Computed values

1. amorphous As28Sb6Te52Se14: r2SCAN+rVV10 (remark: a learned potential made the glass) density 5.26 g/cm³
2. a-Al0.57Si0.36Y0.07Ox: r2SCAN+rVV10 (remark: a learned potential made the glass) harmonic heat capacity (500 K) 0.929 J/(g K), harmonic heat capacity (600 K) 0.982 J/(g K)
3. a-Te0.5Ge0.37Se0.13: r2SCAN+rVV10 (remark: a learned potential made the glass; its conductivities tend to be high) Cahill-Pohl minimum thermal conductivity at 300 K 0.27 W/(m K), Cahill-Pohl minimum thermal conductivity at high temperature 0.28 W/(m K), longitudinal speed of sound 2.40 km/s, transverse speed of sound 1.31 km/s
4. Ta0.49Ti0.34B0.17 metallic glass: r2SCAN (remark: a learned potential made the glass; this method failed its lab check) total thermal conductivity (100 K) 1.78 W/(m K), total thermal conductivity (150 K) 2.53 W/(m K), total thermal conductivity (200 K) 3.27 W/(m K), total thermal conductivity (250 K) 4.01 W/(m K), total thermal conductivity (400 K) 6.25 W/(m K), total thermal conductivity (500 K) 7.78 W/(m K)
5. a-Si0.68Y0.18P0.14Ox: r2SCAN (remark: a learned potential made the glass) static dielectric constant 6.295
6. amorphous As36Ge24Te40: r2SCAN+rVV10 (remark: a learned potential made the glass; this method failed its lab check; its conductivities tend to be low) Allen-Feldman thermal conductivity (100 K) 0.130 W/(m K), Allen-Feldman thermal conductivity (150 K) 0.136 W/(m K), Allen-Feldman thermal conductivity (200 K) 0.139 W/(m K), Allen-Feldman thermal conductivity (250 K) 0.140 W/(m K), Allen-Feldman thermal conductivity (400 K) 0.142 W/(m K), Allen-Feldman thermal conductivity (500 K) 0.142 W/(m K)
7. amorphous hafnium aluminum oxynitride (Hf0.6Al0.4O0.881N0.612): r2SCAN+rVV10 (remark: a learned potential made the glass) Cahill-Pohl minimum thermal conductivity at 300 K 1.0 W/(m K), Cahill-Pohl minimum thermal conductivity at high temperature 1.2 W/(m K), longitudinal speed of sound 5.42 km/s, transverse speed of sound 2.90 km/s
8. a-Te0.7Ga0.23Sb0.07: r2SCAN+rVV10 (remark: a learned potential made the glass; this method failed its lab check; its conductivities tend to be low) Allen-Feldman thermal conductivity (100 K) 0.126 W/(m K), Allen-Feldman thermal conductivity (150 K) 0.131 W/(m K), Allen-Feldman thermal conductivity (200 K) 0.132 W/(m K), Allen-Feldman thermal conductivity (250 K) 0.133 W/(m K), Allen-Feldman thermal conductivity (400 K) 0.134 W/(m K), Allen-Feldman thermal conductivity (500 K) 0.135 W/(m K)
9. amorphous WO3, H on O's site, mean over sites: HSE06 (remark: this method missed its lab check; a learned potential made the glass) vertical level above valence band (charge 0 to +1) 2.29 eV, vertical level below conduction band (charge 0 to +1) 1.47 eV
10. a-Se0.52Sb0.48: r2SCAN with HSE06's shift (remark: a learned potential made the glass) refractive index at 1550 nm 3.684
11. a-Te0.55Ge0.37Se0.08: r2SCAN+rVV10 (remark: a learned potential made the glass) density 5.354 g/cm³, Young's modulus 22.709 GPa, mean coordination 2.760, mean bond length 2.652 Å, formation energy 0.027 eV/atom
12. a-CH (atomic ratio C:H = 59:41, density 1.643 g/cm³): r2SCAN+rVV10 (remark: a learned potential made the glass; this method failed its lab check; its conductivities tend to be low) Allen-Feldman thermal conductivity (600 K) 1.22 W/(m K)
13. a-Mo0.44B0.4Ti0.1W0.06: r2SCAN (remark: a learned potential made the glass) harmonic heat capacity (500 K) 0.363 J/(g K), harmonic heat capacity (600 K) 0.374 J/(g K)
14. amorphous Sn68In32 oxide: r2SCAN+rVV10 (remark: a learned potential made the glass; this method failed its lab check; its conductivities tend to be low) Allen-Feldman thermal conductivity (600 K) 0.918 W/(m K)
15. amorphous In54Sn25Zn21 oxide: r2SCAN+rVV10 (remark: a learned potential made the glass; this method failed its lab check; its conductivities tend to be low) Allen-Feldman thermal conductivity (600 K) 0.903 W/(m K)
16. amorphous silicon magnesium boron aluminum oxynitride (Si0.51Mg0.2B0.19Al0.1O0.694N0.641): r2SCAN (remark: a learned potential made the glass) static dielectric constant 8.640